First-principles data

HSE06 gives C on Si's site with added F near the interface of nitrided SiO2 on the polar faces of 4H-SiC (5.8 Å deep on the 4H-SiC side of interface 1, nitrided SiO2/Si-face 4H-SiC(0001)) (remark: one site in one model; a metastable level; this method missed its lab check) a defect level (+1/0) above EV of 4H-SiC of 2.04 eV and a defect level (0/-1) above EV of 4H-SiC of 1.64 eV.